Computed values

Within r2SCAN, Cu$_{2}$Ta$_{2}$W$_{2}$O$_{11}$Te$_{2}$ (I4/mmm) is found to have a shear modulus G of 34 GPa and an elastic modulus (E) of 88 GPa.
Within r2SCAN, CsNa2BO3 (Pmmn) is found to have a shear modulus G of 26 GPa and an elastic modulus (E) of 66 GPa.
Within r2SCAN, HfAl4C4 (R-3m) is found to have a shear modulus G of 140 GPa and an elastic modulus (E) of 337 GPa.
Within r2SCAN+rVV10, TlZr$_{2}$AsSe$_{2}$ (R$\bar{3}$m) is found to have a shear modulus G of 34 GPa and an elastic modulus (E) of 88 GPa.
Within r2SCAN+rVV10, CsTaWN$_{4}$ (P$\bar{3}$m1) is found to have a shear modulus G of 23 GPa and an elastic modulus (E) of 59 GPa.
Al$_{2}$SnTe (I$\bar{4}$2d) was studied in r2SCAN+rVV10, where its shear modulus G equals 26 GPa and its elastic modulus (E) equals 66 GPa.
Sr$_{8}$Fe$_{7}$WO$_{24}$ (Pm$\bar{3}$m) was studied in r2SCAN+U, where its shear modulus G equals 100 GPa and its elastic modulus (E) equals 249 GPa.
Within r2SCAN+rVV10, Cd$_{3}$InSbTe$_{3}$ (R3m) is found to have a shear modulus G of 15 GPa and an elastic modulus (E) of 40 GPa.